Calculated properties

an extra Zn atom in hydrogenated amorphous carbon (a-C:H) with 36% H, Fermi level at mid-gap; r²SCAN (remark: not checked against measurements; the glass is a bond-switching model; no lower charge was tried); q of the most stable charge state 0.00 e
added Co atom in a-CaMgSi2O6, electron chemical potential at midgap; DD-PBE0 on r2SCAN geometries (remark: not checked against measurements; a learned potential made the glass); q of the most stable charge state 2 e
extra bismuth atom in fluorosilicate glass (SiOF) with F content of 7%, electron chemical potential at midgap; r2SCAN+rVV10 on r2SCAN geometries (remark: not checked against measurements; the glass is a bond-switching model); q of the most stable charge state 0.00 e
interstitially incorporated Mo in H-containing amorphous SiOCN (11% H), electron chemical potential at midgap; HSE06 on r2SCAN geometries (remark: not checked against measurements; the glass is a bond-switching model; no lower charge was tried); q of the most stable charge state 0.00 e